Relaxed structures from a DFT study of V on Si's site at the Si core of the Frank partial of vacancy type in SiC (P63mc)

They can include metastable forms and reference structures, such as a clean host or a free molecule. Learned potentials proposed many of the starting structures, and made any amorphous part.

The defect in the perfect supercell (C384Si383V, net moment 1 μB), relaxed in r2SCAN:
768
Lattice="15.992 -20.1532 0 15.992 20.1532 0 0 0 12.3107" pbc="T T T"
Si 17.769 -17.632 0
C 17.769 -15.738 0
Si 15.992 -15.115 0
C 10.661 -13.227 0
C 15.992 -13.226 0
C 21.323 -13.226 0
Si 14.215 -12.596 0
Si 19.546 -12.596 0
C 8.885 -10.702 0
C 14.215 -10.701 0
C 19.546 -10.701 0
Si 10.662 -10.078 0
Si 15.992 -10.078 0
Si 21.322 -10.078 0
C 10.662 -8.189 0
C 15.992 -8.189 0
C 21.322 -8.189 0
Si 7.109 -7.558 0
Si 12.439 -7.558 0
Si 17.769 -7.558 0
Si 23.099 -7.558 0
C 7.111 -5.664 0
C 12.44 -5.663 0
C 17.769 -5.663 0
C 23.098 -5.664 0
Si 5.335 -5.039 -0.001
Si 10.663 -5.04 0
Si 15.992 -5.04 0
Si 21.322 -5.04 0
Si 26.651 -5.04 0
C 10.665 -3.151 0
C 15.992 -3.151 0
C 21.321 -3.151 0
C 26.648 -3.151 -0.001
Si 8.889 -2.52 -0.001
Si 14.216 -2.52 0
Si 19.545 -2.52 0
Si 24.872 -2.52 0
C 8.887 -0.625 0
C 14.216 -0.625 0
C 19.545 -0.625 0
C 24.875 -0.625 0
Si 10.664 -0.001 0
Si 15.993 -0.001 0
Si 21.322 -0.001 0
Si 26.652 -0.001 0
C 5.335 1.89 0
C 10.663 1.887 0
C 15.993 1.887 0
C 21.322 1.888 0
C 26.652 1.888 0
Si 7.111 2.52 0
Si 12.44 2.518 0
Si 17.769 2.518 0
Si 23.099 2.519 0
Si 28.43 2.519 0
C 7.109 4.414 0
C 12.439 4.413 0
C 17.769 4.413 0
C 23.099 4.413 0
C 28.43 4.414 0
Si 5.332 5.039 -0.001
Si 10.662 5.037 0
Si 15.992 5.036 0
Si 21.323 5.037 0
Si 26.653 5.037 0
C 10.661 6.925 0
C 15.992 6.925 0
C 21.323 6.926 0
Si 8.884 7.557 0
Si 14.215 7.555 0
Si 19.546 7.556 0
Si 24.877 7.557 0
C 14.215 9.45 0
C 8.884 9.451 0
C 19.546 9.451 0
Si 10.661 10.074 0
Si 15.992 10.073 0
Si 21.323 10.075 0
C 10.66 11.963 0
C 15.991 11.961 -0.001
C 21.324 11.963 -0.001
Si 12.437 12.593 0
Si 17.769 12.592 -0.001
C 12.436 14.489 0
C 17.769 14.488 0
Si 15.103 -17.633 1.539
C 15.103 -15.738 1.539
Si 13.326 -15.115 1.539
Si 18.658 -15.115 1.539
C 13.326 -13.227 1.539
C 18.658 -13.226 1.539
Si 11.55 -12.596 1.539
Si 16.881 -12.596 1.539
C 11.55 -10.701 1.539
C 16.88 -10.701 1.539
C 22.211 -10.701 1.539
Si 7.996 -10.078 1.539
Si 13.327 -10.078 1.539
Si 18.657 -10.078 1.539
C 7.997 -8.189 1.539
C 13.327 -8.189 1.539
C 18.657 -8.189 1.539
C 23.987 -8.189 1.539
Si 9.774 -7.558 1.539
Si 15.104 -7.558 1.539
Si 20.434 -7.558 1.539
Si 25.764 -7.559 1.539
C 9.775 -5.663 1.539
C 15.104 -5.663 1.539
C 20.434 -5.664 1.539
C 25.763 -5.664 1.539
Si 7.999 -5.04 1.539
Si 13.328 -5.04 1.539
Si 18.657 -5.04 1.539
Si 23.986 -5.04 1.539
C 2.749 -3.16 1.538
C 8.002 -3.151 1.539
C 13.328 -3.151 1.539
C 18.657 -3.151 1.539
C 23.985 -3.151 1.539
C 29.309 -3.15 1.539
Si 6.227 -2.519 1.539
Si 11.552 -2.52 1.539
Si 16.881 -2.52 1.539
Si 22.209 -2.52 1.539
Si 27.534 -2.52 1.539
C 0.898 -0.552 1.539
C 6.223 -0.624 1.539
C 11.552 -0.625 1.539
C 16.881 -0.625 1.539
C 22.21 -0.625 1.539
C 27.54 -0.625 1.539
Si 2.683 0.01 1.539
Si 8 -0.001 1.539
Si 13.328 -0.001 1.539
Si 18.657 -0.001 1.539
Si 23.987 -0.001 1.539
Si 29.318 0 1.539
C 2.673 1.897 1.539
C 7.999 1.888 1.539
C 13.328 1.887 1.539
C 18.657 1.887 1.539
C 23.987 1.888 1.539
C 29.318 1.888 1.539
Si 4.448 2.524 1.539
Si 9.775 2.519 1.539
Si 15.104 2.518 1.539
Si 20.434 2.518 1.539
Si 25.764 2.519 1.539
C 4.445 4.417 1.539
C 9.774 4.413 1.539
C 15.104 4.413 1.539
C 20.434 4.413 1.539
C 25.765 4.414 1.539
Si 7.997 5.038 1.539
Si 13.327 5.036 1.539
Si 18.658 5.037 1.539
Si 23.988 5.037 1.539
C 7.996 6.926 1.539
C 13.327 6.925 1.539
C 18.658 6.925 1.539
C 23.988 6.926 1.539
Si 6.219 7.557 1.539
Si 11.55 7.556 1.539
Si 16.881 7.555 1.539
Si 22.211 7.557 1.539
C 16.881 9.45 1.539
C 11.549 9.45 1.539
C 22.211 9.451 1.539
Si 7.995 10.075 1.539
Si 13.325 10.073 1.539
Si 18.658 10.074 1.539
C 13.324 11.961 1.539
C 18.658 11.963 1.539
Si 15.1 12.589 1.539
Si 20.436 12.592 1.539
C 15.099 14.482 1.539
C 20.44 14.486 1.539
Si 13.324 15.113 1.539
Si 18.662 15.109 1.539
V 16.883 17.634 1.539
C 15.989 -18.257 3.083
Si 17.769 -17.632 3.078
C 17.769 -15.738 3.078
Si 15.992 -15.115 3.078
C 10.661 -13.227 3.078
C 15.992 -13.226 3.078
C 21.323 -13.226 3.078
Si 14.215 -12.596 3.078
Si 19.546 -12.596 3.078
C 8.885 -10.702 3.078
C 14.215 -10.701 3.078
C 19.546 -10.701 3.078
Si 10.662 -10.078 3.078
Si 15.992 -10.078 3.078
Si 21.322 -10.078 3.078
C 10.662 -8.189 3.078
C 15.992 -8.189 3.078
C 21.322 -8.189 3.078
Si 7.109 -7.558 3.078
Si 12.439 -7.558 3.078
Si 17.769 -7.558 3.078
Si 23.099 -7.558 3.078
C 7.111 -5.664 3.078
C 12.44 -5.663 3.078
C 17.769 -5.663 3.078
C 23.098 -5.664 3.078
Si 5.335 -5.039 3.079
Si 10.663 -5.04 3.078
Si 15.992 -5.04 3.078
Si 21.322 -5.04 3.078
Si 26.651 -5.04 3.078
C 10.665 -3.151 3.078
C 15.992 -3.151 3.078
C 21.321 -3.151 3.078
C 26.648 -3.151 3.078
C 5.349 -3.15 3.085
Si 3.574 -2.517 3.088
Si 8.889 -2.52 3.078
Si 14.216 -2.52 3.078
Si 19.545 -2.52 3.078
Si 24.872 -2.52 3.078
C 3.563 -0.621 3.081
C 8.887 -0.625 3.078
C 14.216 -0.625 3.078
C 19.545 -0.625 3.078
C 24.875 -0.625 3.078
C 30.206 -0.622 3.08
Si 0.002 0.006 3.087
Si 5.338 0.001 3.079
Si 10.664 -0.001 3.078
Si 15.993 -0.001 3.078
Si 21.322 -0.001 3.078
Si 26.651 -0.001 3.078
C 5.335 1.89 3.078
C 10.663 1.887 3.078
C 15.993 1.887 3.078
C 21.322 1.888 3.078
C 26.652 1.888 3.078
Si 7.111 2.52 3.078
Si 12.44 2.518 3.078
Si 17.769 2.518 3.078
Si 23.099 2.519 3.078
Si 28.43 2.519 3.078
C 7.109 4.414 3.078
C 12.439 4.413 3.078
C 17.769 4.413 3.078
C 23.099 4.413 3.078
C 28.43 4.414 3.078
Si 5.332 5.039 3.078
Si 10.662 5.037 3.078
Si 15.992 5.036 3.078
Si 21.323 5.037 3.078
Si 26.653 5.037 3.078
C 10.661 6.925 3.078
C 15.992 6.925 3.078
C 21.323 6.926 3.078
Si 8.884 7.557 3.078
Si 14.215 7.555 3.078
Si 19.546 7.556 3.078
Si 24.877 7.557 3.078
C 14.215 9.45 3.078
C 8.884 9.451 3.078
C 19.546 9.451 3.078
Si 10.661 10.074 3.078
Si 15.992 10.073 3.078
Si 21.323 10.075 3.078
C 10.66 11.963 3.078
C 15.991 11.961 3.079
C 21.324 11.963 3.078
Si 12.437 12.593 3.078
Si 17.769 12.592 3.078
C 12.436 14.489 3.078
C 17.769 14.488 3.078
Si 15.985 15.095 3.084
C 15.942 16.97 3.132
Si 14.195 17.636 3.086
Si 15.101 -17.63 4.619
C 15.102 -15.736 4.618
Si 13.326 -15.114 4.617
Si 18.658 -15.115 4.617
C 13.326 -13.226 4.617
C 18.658 -13.227 4.617
Si 11.549 -12.596 4.617
Si 16.881 -12.596 4.617
C 11.55 -10.701 4.617
C 16.88 -10.701 4.617
C 22.211 -10.701 4.617
Si 7.996 -10.078 4.617
Si 13.327 -10.078 4.617
Si 18.657 -10.078 4.617
C 7.997 -8.189 4.617
C 13.327 -8.189 4.617
C 18.657 -8.189 4.617
C 23.987 -8.189 4.617
Si 9.774 -7.558 4.617
Si 15.104 -7.558 4.617
Si 20.434 -7.558 4.617
Si 25.763 -7.559 4.617
C 9.775 -5.663 4.617
C 15.104 -5.663 4.617
C 20.433 -5.664 4.616
C 25.763 -5.664 4.617
Si 7.999 -5.039 4.617
Si 13.328 -5.04 4.617
Si 18.657 -5.04 4.616
Si 23.986 -5.04 4.617
C 8.004 -3.151 4.619
C 13.329 -3.151 4.617
C 18.657 -3.151 4.616
C 23.985 -3.151 4.617
C 29.302 -3.152 4.624
C 2.667 -3.15 4.617
Si 6.23 -2.518 4.621
Si 11.552 -2.52 4.617
Si 16.881 -2.52 4.616
Si 22.209 -2.52 4.617
Si 27.531 -2.52 4.62
C 0.889 -0.626 4.62
C 6.225 -0.624 4.619
C 11.552 -0.625 4.617
C 16.881 -0.625 4.616
C 22.21 -0.625 4.617
C 27.539 -0.625 4.617
Si 2.668 0 4.617
Si 8 0 4.617
Si 13.328 -0.001 4.617
Si 18.657 -0.001 4.616
Si 23.986 -0.001 4.617
Si 29.316 0.001 4.618
C 2.666 1.888 4.617
C 7.999 1.888 4.617
C 13.328 1.887 4.617
C 18.657 1.887 4.617
C 23.987 1.888 4.617
C 29.317 1.889 4.618
Si 4.444 2.519 4.617
Si 9.775 2.519 4.617
Si 15.104 2.518 4.617
Si 20.434 2.518 4.617
Si 25.764 2.519 4.617
C 4.443 4.414 4.616
C 9.774 4.413 4.617
C 15.104 4.413 4.617
C 20.434 4.413 4.617
C 25.765 4.414 4.617
Si 7.997 5.037 4.617
Si 13.327 5.036 4.617
Si 18.658 5.037 4.617
Si 23.988 5.037 4.617
C 7.996 6.926 4.617
C 13.327 6.925 4.617
C 18.658 6.925 4.617
C 23.988 6.926 4.617
Si 6.219 7.557 4.617
Si 11.549 7.555 4.617
Si 16.881 7.555 4.617
Si 22.211 7.557 4.617
C 11.549 9.45 4.617
C 16.881 9.45 4.617
C 22.212 9.451 4.617
Si 7.995 10.075 4.617
Si 13.325 10.072 4.617
Si 18.658 10.074 4.617
C 13.323 11.96 4.617
C 18.658 11.963 4.617
Si 15.1 12.586 4.62
Si 20.435 12.595 4.617
C 15.096 14.476 4.623
C 20.435 14.491 4.616
Si 13.322 15.111 4.618
Si 18.657 15.114 4.616
Si 16.879 17.633 4.622
C 15.991 -18.265 6.156
Si 17.769 -17.634 6.155
C 17.769 -15.739 6.155
Si 15.992 -15.114 6.156
C 10.661 -13.227 6.155
C 15.992 -13.226 6.156
C 21.323 -13.227 6.155
Si 14.215 -12.596 6.155
Si 19.546 -12.596 6.155
C 8.885 -10.701 6.155
C 14.215 -10.701 6.155
C 19.546 -10.701 6.155
Si 10.662 -10.078 6.155
Si 15.992 -10.077 6.155
Si 21.322 -10.078 6.155
C 10.662 -8.189 6.155
C 15.992 -8.189 6.155
C 21.322 -8.189 6.155
Si 7.108 -7.558 6.155
Si 12.439 -7.558 6.155
Si 17.769 -7.558 6.155
Si 23.098 -7.558 6.155
C 7.109 -5.663 6.155
C 12.44 -5.663 6.155
C 17.769 -5.663 6.155
C 23.098 -5.664 6.155
Si 5.332 -5.039 6.155
Si 10.663 -5.04 6.156
Si 15.992 -5.04 6.155
Si 21.321 -5.04 6.155
Si 26.65 -5.04 6.156
C 5.334 -3.15 6.156
C 10.665 -3.151 6.156
C 15.993 -3.151 6.155
C 21.32 -3.151 6.155
C 26.646 -3.152 6.158
Si 3.556 -2.52 6.157
Si 8.89 -2.519 6.157
Si 14.217 -2.52 6.155
Si 19.545 -2.52 6.155
Si 24.871 -2.52 6.157
C 3.556 -0.625 6.156
C 8.888 -0.625 6.156
C 14.216 -0.625 6.155
C 19.545 -0.625 6.155
C 24.874 -0.625 6.156
C 30.206 -0.625 6.155
Si -0.001 -0.001 6.157
Si 5.333 -0.001 6.156
Si 10.664 -0.001 6.156
Si 15.993 -0.001 6.155
Si 21.322 -0.001 6.155
Si 26.651 -0.001 6.156
C 5.332 1.888 6.155
C 10.663 1.887 6.155
C 15.993 1.887 6.155
C 21.322 1.888 6.155
C 26.652 1.888 6.156
Si 7.109 2.519 6.155
Si 12.44 2.518 6.155
Si 17.769 2.518 6.155
Si 23.099 2.519 6.155
Si 28.428 2.52 6.156
C 7.108 4.414 6.155
C 12.439 4.413 6.155
C 17.769 4.413 6.155
C 23.099 4.413 6.155
C 28.429 4.414 6.156
Si 5.331 5.037 6.155
Si 10.662 5.037 6.155
Si 15.992 5.036 6.155
Si 21.323 5.037 6.155
Si 26.653 5.038 6.155
C 10.661 6.925 6.155
C 15.992 6.924 6.155
C 21.323 6.926 6.155
Si 8.884 7.557 6.155
Si 14.215 7.555 6.155
Si 19.546 7.556 6.155
Si 24.876 7.557 6.155
C 14.215 9.45 6.155
C 8.884 9.451 6.155
C 19.546 9.451 6.155
Si 10.66 10.074 6.155
Si 15.992 10.072 6.156
Si 21.323 10.075 6.155
C 10.659 11.963 6.155
C 15.992 11.96 6.157
C 21.323 11.964 6.155
Si 12.436 12.593 6.156
Si 17.768 12.594 6.155
C 12.434 14.488 6.156
C 17.768 14.489 6.155
Si 15.989 15.11 6.156
C 15.989 17 6.16
Si 14.21 17.632 6.156
Si 15.103 -17.634 7.694
C 15.103 -15.739 7.694
Si 13.326 -15.115 7.694
Si 18.657 -15.116 7.694
C 13.327 -13.227 7.694
C 18.657 -13.227 7.694
Si 11.55 -12.596 7.694
Si 16.881 -12.595 7.694
C 11.55 -10.701 7.694
C 16.881 -10.701 7.694
C 22.211 -10.702 7.694
Si 7.996 -10.078 7.694
Si 13.327 -10.077 7.694
Si 18.657 -10.078 7.694
C 7.997 -8.189 7.694
C 13.327 -8.189 7.694
C 18.657 -8.189 7.694
C 23.986 -8.19 7.694
Si 9.774 -7.558 7.694
Si 15.104 -7.558 7.694
Si 20.434 -7.558 7.694
Si 25.763 -7.559 7.694
C 9.774 -5.663 7.694
C 15.104 -5.663 7.694
C 20.433 -5.663 7.694
C 25.761 -5.665 7.694
Si 7.997 -5.039 7.694
Si 13.328 -5.04 7.694
Si 18.657 -5.04 7.694
Si 23.985 -5.04 7.694
C 2.666 -3.151 7.694
C 7.999 -3.15 7.694
C 13.329 -3.151 7.694
C 18.657 -3.151 7.694
C 23.983 -3.151 7.694
C 29.315 -3.152 7.694
Si 6.222 -2.519 7.694
Si 11.553 -2.52 7.694
Si 16.881 -2.52 7.694
Si 22.208 -2.52 7.694
Si 27.537 -2.52 7.694
C 0.889 -0.625 7.694
C 6.222 -0.625 7.694
C 11.552 -0.625 7.694
C 16.881 -0.625 7.694
C 22.209 -0.625 7.694
C 27.54 -0.625 7.694
Si 2.666 -0.001 7.694
Si 7.999 -0.001 7.694
Si 13.329 -0.001 7.694
Si 18.657 -0.001 7.694
Si 23.986 -0.001 7.694
Si 29.317 -0.001 7.694
C 2.666 1.888 7.694
C 7.997 1.888 7.694
C 13.328 1.887 7.694
C 18.657 1.887 7.694
C 23.987 1.888 7.694
C 29.318 1.888 7.694
Si 4.443 2.519 7.694
Si 9.774 2.519 7.694
Si 15.104 2.518 7.694
Si 20.434 2.518 7.694
Si 25.763 2.519 7.694
C 4.442 4.414 7.694
C 9.774 4.413 7.694
C 15.104 4.413 7.694
C 20.434 4.413 7.694
C 25.764 4.414 7.694
Si 7.997 5.037 7.694
Si 13.327 5.036 7.694
Si 18.658 5.036 7.694
Si 23.988 5.037 7.694
C 7.996 6.926 7.694
C 13.327 6.925 7.694
C 18.658 6.925 7.694
C 23.988 6.926 7.694
Si 6.219 7.557 7.694
Si 11.55 7.556 7.694
Si 16.881 7.555 7.694
Si 22.211 7.557 7.694
C 16.881 9.449 7.694
C 11.549 9.45 7.694
C 22.211 9.452 7.694
Si 7.995 10.075 7.694
Si 13.326 10.073 7.694
Si 18.657 10.074 7.694
C 13.325 11.962 7.694
C 18.657 11.964 7.694
Si 15.102 12.592 7.694
Si 20.434 12.595 7.694
C 15.101 14.487 7.694
C 20.434 14.49 7.694
Si 13.324 15.112 7.694
Si 18.657 15.113 7.694
Si 16.88 17.633 7.694
C 15.991 -18.265 9.232
Si 17.769 -17.634 9.233
C 17.769 -15.739 9.233
Si 15.992 -15.114 9.232
C 10.661 -13.227 9.233
C 15.992 -13.226 9.233
C 21.323 -13.227 9.233
Si 14.215 -12.596 9.233
Si 19.546 -12.596 9.233
C 8.885 -10.701 9.233
C 14.215 -10.701 9.233
C 19.546 -10.701 9.233
Si 10.662 -10.078 9.233
Si 15.992 -10.077 9.233
Si 21.322 -10.078 9.233
C 10.662 -8.189 9.233
C 15.992 -8.189 9.233
C 21.322 -8.189 9.233
Si 7.108 -7.558 9.233
Si 12.439 -7.558 9.233
Si 17.769 -7.558 9.233
Si 23.098 -7.558 9.233
C 7.109 -5.663 9.233
C 12.44 -5.663 9.233
C 17.769 -5.663 9.233
C 23.098 -5.664 9.233
Si 5.332 -5.039 9.233
Si 10.663 -5.04 9.233
Si 15.992 -5.04 9.233
Si 21.321 -5.04 9.233
Si 26.65 -5.04 9.232
C 5.334 -3.15 9.232
C 10.665 -3.151 9.232
C 15.993 -3.151 9.233
C 21.32 -3.151 9.233
C 26.646 -3.152 9.231
Si 3.556 -2.52 9.231
Si 8.89 -2.519 9.232
Si 14.217 -2.52 9.233
Si 19.545 -2.52 9.233
Si 24.871 -2.52 9.232
C 3.556 -0.625 9.232
C 8.888 -0.625 9.232
C 14.216 -0.625 9.233
C 19.545 -0.625 9.233
C 24.874 -0.625 9.233
C 30.206 -0.625 9.233
Si -0.001 -0.001 9.232
Si 5.333 -0.001 9.232
Si 10.664 -0.001 9.233
Si 15.993 -0.001 9.233
Si 21.322 -0.001 9.233
Si 26.651 -0.001 9.233
C 5.332 1.888 9.233
C 10.663 1.887 9.233
C 15.993 1.887 9.233
C 21.322 1.888 9.233
C 26.652 1.888 9.233
Si 7.109 2.519 9.233
Si 12.44 2.518 9.233
Si 17.769 2.518 9.233
Si 23.099 2.519 9.233
Si 28.428 2.52 9.232
C 7.108 4.414 9.233
C 12.439 4.413 9.233
C 17.769 4.413 9.233
C 23.099 4.413 9.233
C 28.429 4.414 9.233
Si 5.331 5.037 9.233
Si 10.662 5.037 9.233
Si 15.992 5.036 9.233
Si 21.323 5.037 9.233
Si 26.653 5.038 9.233
C 10.661 6.925 9.233
C 15.992 6.925 9.233
C 21.323 6.926 9.233
Si 8.884 7.557 9.233
Si 14.215 7.555 9.233
Si 19.546 7.556 9.233
Si 24.876 7.557 9.233
C 14.215 9.45 9.233
C 8.884 9.451 9.233
C 19.546 9.451 9.233
Si 10.66 10.074 9.233
Si 15.992 10.072 9.232
Si 21.323 10.075 9.233
C 10.659 11.963 9.233
C 15.992 11.96 9.232
C 21.323 11.964 9.233
Si 12.436 12.593 9.233
Si 17.768 12.594 9.233
C 12.434 14.488 9.232
C 17.768 14.489 9.233
Si 15.989 15.11 9.232
C 15.989 17 9.228
Si 14.21 17.632 9.233
Si 15.101 -17.63 10.769
C 15.102 -15.736 10.77
Si 13.326 -15.114 10.771
Si 18.658 -15.115 10.772
C 13.326 -13.226 10.772
C 18.658 -13.227 10.772
Si 11.549 -12.596 10.772
Si 16.881 -12.596 10.772
C 11.55 -10.701 10.772
C 16.88 -10.701 10.772
C 22.211 -10.701 10.772
Si 7.996 -10.078 10.772
Si 13.327 -10.078 10.772
Si 18.657 -10.078 10.772
C 7.997 -8.189 10.772
C 13.327 -8.189 10.772
C 18.657 -8.189 10.772
C 23.987 -8.189 10.772
Si 9.774 -7.558 10.772
Si 15.104 -7.558 10.772
Si 20.434 -7.558 10.772
Si 25.763 -7.559 10.772
C 9.775 -5.664 10.771
C 15.104 -5.663 10.772
C 20.433 -5.664 10.772
C 25.763 -5.664 10.772
Si 7.999 -5.039 10.771
Si 13.328 -5.04 10.772
Si 18.657 -5.04 10.772
Si 23.986 -5.04 10.772
C 8.004 -3.151 10.769
C 13.329 -3.151 10.772
C 18.657 -3.151 10.772
C 23.985 -3.151 10.771
C 29.302 -3.152 10.765
C 2.667 -3.15 10.771
Si 6.23 -2.518 10.767
Si 11.552 -2.52 10.772
Si 16.881 -2.52 10.772
Si 22.209 -2.52 10.772
Si 27.531 -2.52 10.768
C 0.889 -0.626 10.769
C 6.225 -0.624 10.77
C 11.552 -0.625 10.772
C 16.881 -0.625 10.772
C 22.21 -0.625 10.772
C 27.539 -0.625 10.771
Si 2.668 0 10.771
Si 8 0 10.771
Si 13.328 -0.001 10.772
Si 18.657 -0.001 10.772
Si 23.986 -0.001 10.772
Si 29.316 0.001 10.771
C 2.666 1.888 10.772
C 7.999 1.888 10.771
C 13.328 1.887 10.772
C 18.657 1.887 10.772
C 23.987 1.888 10.772
C 29.317 1.889 10.771
Si 4.444 2.519 10.772
Si 9.775 2.519 10.772
Si 15.104 2.518 10.772
Si 20.434 2.518 10.772
Si 25.764 2.519 10.772
C 4.443 4.414 10.772
C 9.774 4.413 10.772
C 15.104 4.413 10.772
C 20.434 4.413 10.772
C 25.765 4.414 10.772
Si 7.997 5.037 10.772
Si 13.327 5.036 10.772
Si 18.658 5.037 10.772
Si 23.988 5.037 10.772
C 7.996 6.926 10.772
C 13.327 6.925 10.772
C 18.658 6.925 10.772
C 23.988 6.926 10.772
Si 6.219 7.557 10.771
Si 11.549 7.555 10.772
Si 16.881 7.555 10.772
Si 22.211 7.557 10.772
C 11.549 9.45 10.772
C 16.881 9.45 10.772
C 22.212 9.451 10.772
Si 7.995 10.075 10.772
Si 13.325 10.072 10.772
Si 18.658 10.074 10.772
C 13.323 11.96 10.771
C 18.658 11.963 10.771
Si 15.1 12.586 10.769
Si 20.435 12.595 10.772
C 15.096 14.476 10.765
C 20.435 14.491 10.772
Si 13.322 15.111 10.77
Si 18.657 15.114 10.772
Si 16.879 17.632 10.767
C 15.989 -18.257 12.305
C 5.349 -3.15 12.303
Si 3.574 -2.517 12.3
C 3.563 -0.621 12.308
C 30.207 -0.622 12.309
Si 0.002 0.006 12.302
Si 5.338 0.001 12.309
Si 15.985 15.095 12.304
C 15.943 16.969 12.256
Si 14.195 17.636 12.303
